First-principles data

- alpha-ZrSi: r2SCAN density of states within about 0.4 eV of the Fermi level 0.279 states/eV per atom
- Sn2Ni2ZrHf in R3m: PET-OMat-S+D3(BJ) (machine-learned potential) bulk modulus 136 GPa
- SnHfSr2O6 in I4/m: MACE-MPA-0+D3(BJ) (machine-learned potential) (remark: without LO-TO splitting) highest zone-center phonon frequency 765 cm-1
- FeB-type HfSi in Pnma, Nb_Hf center, 1 in every 16 substituted: r2SCAN substitution energy 0.51 eV